Q: What does DD-r²SCAN give for Mg on Si's site next to interstitial F in 4H-SiC (space group P63mc) (on the quasi-cubic site of Si, net spin 1 μB at charge 0 and 0 μB at charge -1) (remark: the carrier changes its orbital on the way; one vibration describes it poorly; such barriers missed their lab check, and real ones can be far lower)?
A: The activation barrier for capture of an electron at charge 0, Marcus model is 1.52 eV and the nonradiative hole capture barrier in the Marcus approximation, charge state -1 before capture is 0.32 eV.

Task: estimate the DD-r²SCAN result for a Ni-on-Y substitution (Ni$_{\mathrm{Y}}$) in cubic Y$_{2}$O$_{3}$ (at the Y site with 6 O neighbors (average distance 2.28 Å), spin moment 1 μB in the 0 charge state and 2 μB in the -1 charge state) (remark: the carrier changes its orbital on the way; the host also self-traps holes; such barriers missed their lab check, and real ones can be far lower).
Answer: nonradiative hole capture barrier in the Marcus approximation, charge state -1 before capture 0.05 eV

Q: What does HISS give for a complex of an In vacancy and a Ga-on-In substitution (V$_{\mathrm{In}}$–Ga$_{\mathrm{In}}$) in cubic In$_{2}$O$_{3}$ (In sites with 6 O ligands, mean bond length 2.19 Å, and 6 O ligands, mean bond length 2.19 Å, net spin moment 0 μB when the charge is -1 and 1 μB when it is -2, metastable geometry at charge -1) (remark: a lower electronic state was found; one charge is never the lowest (negative U); one vibration describes it poorly; from an extrapolated curve; such barriers missed their lab check, and real ones can be far lower)?
A: The activation barrier for capture of an electron at charge -1, Marcus model is 0.65 eV.

Q: What does DD-r²SCAN give for N on O's site in anatase TiO2 (space group I41/amd) (net spin 0 μB at charge +7 and 1 μB at charge +6) (remark: it has rearranged away from the named sites; the same atoms are lower as another defect; one charge is never the lowest (negative U); an unsure charge correction; one vibration describes it poorly; such barriers missed their lab check, and real ones can be far lower)?
A: The activation barrier for capture of an electron at charge +7, Marcus model is 0.01 eV.

Task: estimate the DD-r²SCAN result for Pd on In's site in zinc-blende InP (space group F-43m) (net spin 2 μB at charge +1 and 3 μB at charge 0) (remark: the same atoms are lower as another defect; the spin is unsure; such barriers missed their lab check, and real ones can be far lower).
Answer: nonradiative hole capture barrier in the Marcus approximation, charge state 0 before capture 0.01 eV

Task: estimate the HSE result for Y on Zr's site in HfZrO4 (space group Pc) (net spin 2 μB at charge +1 and 1 μB at charge 0) (remark: the same atoms are lower as another defect; the host also self-traps holes; from an extrapolated curve; such barriers missed their lab check, and real ones can be far lower).
Answer: nonradiative hole capture barrier in the Marcus approximation, charge state 0 before capture 0.10 eV

Task: estimate the r²SCAN result for an As-on-O substitution (As$_{\mathrm{O}}$) in m-ZrO$_{2}$ (at the O site with 3 Zr neighbors (average distance 2.09 Å), spin moment 1 μB in the +2 charge state and 0 μB in the +1 charge state) (remark: it has rearranged away from the named sites; one charge is never the lowest (negative U); other motions may carry the capture; the host also self-traps holes; such barriers missed their lab check, and real ones can be far lower).
Answer: nonradiative hole capture barrier in the Marcus approximation, charge state +1 before capture 0.38 eV

Task: estimate the DD-r²SCAN result for a complex of a H interstitial and a Ca-on-Al substitution (H$_{\mathrm{i}}$–Ca$_{\mathrm{Al}}$) in w-AlN (spin-polarized, total moment 1 μB at charge state +1 and 0 μB at charge state 0) (remark: such barriers missed their lab check, and real ones can be far lower).
Answer: nonradiative hole capture barrier in the Marcus approximation, charge state 0 before capture 0.01 eV

Q: What does DD-r²SCAN give for Ru on Ti's site in tetragonal SrTiO3 (space group I4/mcm) (net spin 2 μB at charge 0 and 1 μB at charge -1) (remark: the carrier changes its orbital on the way; depends on the cell's size; may include a distortion of the host itself; such barriers missed their lab check, and real ones can be far lower)?
A: The activation barrier for capture of an electron at charge 0, Marcus model is 0.04 eV and the nonradiative hole capture barrier in the Marcus approximation, charge state -1 before capture is 0.94 eV.

Task: estimate the HSE result for a complex of a F-on-O substitution and a C-on-O substitution (F$_{\mathrm{O}}$–C$_{\mathrm{O}}$) in alpha-quartz SiO$_{2}$ (net magnetization 1 μB (q = +2), 0 μB (q = +1), metastable geometry for q = +1) (remark: one charge is never the lowest (negative U); the pair isn't bound at some charges; one vibration describes it poorly; such barriers missed their lab check, and real ones can be far lower).
Answer: activation barrier for capture of an electron at charge +2, Marcus model 0.82 eV, classical activation energy for hole capture at charge +1, from the CC diagram 0.11 eV and nonradiative hole capture barrier in the Marcus approximation, charge state +1 before capture 0.02 eV

Task: estimate the DD-r²SCAN result for a Ni-on-La substitution (Ni$_{\mathrm{La}}$) in hexagonal La$_{2}$O$_{3}$ (space group #164) (spin-polarized, total moment 4 μB at charge state +1 and 3 μB at charge state 0) (remark: the same atoms are lower as another defect; the host also self-traps holes; such barriers missed their lab check, and real ones can be far lower).
Answer: nonradiative hole capture barrier in the Marcus approximation, charge state 0 before capture 0.00 eV

Q: What does DD-r²SCAN give for Pd at a substitutional site (Pd$_{\mathrm{C}}$) in diamond (C) (spin-polarized, total moment 3 μB at charge state -1 and 2 μB at charge state -2) (remark: such barriers missed their lab check, and real ones can be far lower)?
A: The activation barrier for capture of an electron at charge -1, Marcus model is 0.01 eV.

Q: What does HISS give for a complex of Pt at a substitutional site and Ge at a substitutional site (Pt$_{\mathrm{Si}}$–Ge$_{\mathrm{Si}}$) in diamond cubic Si (space group #227) (spin-polarized, total moment 1 μB at charge state +1 and 0 μB at charge state 0) (remark: the spin is unsure; the pair isn't bound at some charges; other motions may carry the capture; the carrier changes its orbital on the way; such barriers missed their lab check, and real ones can be far lower)?
A: The activation barrier for capture of an electron at charge +1, Marcus model is 0.73 eV.

Task: estimate the DD-r²SCAN result for a complex of a Ga vacancy and a S-on-O substitution (V$_{\mathrm{Ga}}$–S$_{\mathrm{O}}$) in β-Ga$_{2}$O$_{3}$ (4 O around the Ga site (mean 1.84 Å) and 3 Ga around the O site (mean 1.91 Å), M = 1 μ_B for charge -2, 0 μ_B for charge -3) (remark: one charge is never the lowest (negative U); the host also self-traps holes; such barriers missed their lab check, and real ones can be far lower).
Answer: nonradiative hole capture barrier in the Marcus approximation, charge state -3 before capture 1.73 eV

Task: estimate the HISS result for S on O's site next to interstitial H in monoclinic HfO2 (space group P21/c) (on the O site with 3 Hf neighbours at a mean 2.08 Å, net spin 0 μB at charge +3 and 1 μB at charge +2) (remark: it has rearranged away from the named sites; a lower electronic state was found; one charge is never the lowest (negative U); such barriers missed their lab check, and real ones can be far lower).
Answer: activation barrier for capture of an electron at charge +3, Marcus model 0.10 eV

Q: What does r²SCAN give for Be on Ga's site next to a vacancy of N in wurtzite GaN (space group P63mc) (net spin 0 μB at charge +2 and 1 μB at charge +1) (remark: one charge is never the lowest (negative U); such barriers missed their lab check, and real ones can be far lower)?
A: The activation barrier for capture of an electron at charge +2, Marcus model is 0.24 eV, the classical activation energy for hole capture at charge +1, from the CC diagram is 0.04 eV and the nonradiative hole capture barrier in the Marcus approximation, charge state +1 before capture is 0.04 eV.